Computed values

r2SCAN on HSE06 geometries predicts that the Mg(Zr)–v(O) center in monoclinic ZrO2 (charge +1, spin 1/2, on the O site with 3 Zr at a mean 2.09 Å, about C1 symmetry, nucleus: Zr with 7 O at 2.05 to 2.31 Å, 2.31 Å from the atom with the most spin) (remark: this charge is never the stable one; the isotropic part lacks core polarization; in a test radical the isotropic part was over 25% off the all-electron value) has a ⁹¹Zr anisotropic hyperfine coupling constant b (A∥ = a + 2b) of -0.46 MHz.